{"compound": "ordered Ba₀.₂Sr₀.₄Ca₀.₄F₂", "space_group": "I4/mmm, No. 139", "method": "r²SCAN", "Pugh ratio (K/G)": 2.25, "v_l [km s⁻¹]": 5.43, "transverse sound velocity [km s⁻¹]": 2.87, "v_m [km s⁻¹]": 3.21, "θ_Debye [K]": 381, "minimum lattice contribution to the thermal conductivity [W/mK]": 0.99}
{"compound": "AgInMg₂Se₄", "space_group": "I4̄2m, No. 121", "method": "r²SCAN+rVV10", "Pugh ratio (K/G)": 3.57, "v_l [km s⁻¹]": 3.96, "transverse sound velocity [km s⁻¹]": 1.79, "v_m [km s⁻¹]": 2.02, "θ_Debye [K]": 201, "minimum lattice contribution to the thermal conductivity [W/mK]": 0.47}